formula  case  method  Al–I distance in the transition state, breaking bond [angstrom]  rigid-slab imaginary frequency at the first-order saddle point, given as a positive number [1/cm]  q_ads(TS), net Bader charge [e]  ΔZPE‡ (forward) [eV]
the reaction AlI2* → AlI* + I* on Al/Cu-terminated η2-CuAl(001) (axes b < c < a)  -  rev-vdW-DF2  3.35  17  -1.17  -0.01
reaction Al(iPr-amd)I2* → Al(iPr-amd)I* + I* on Al/Cu-terminated θ-CuAl2(101)  iPr-amd: N,N'-diisopropylacetamidinate  rev-vdW-DF2  3.15  21  -0.39  -0.01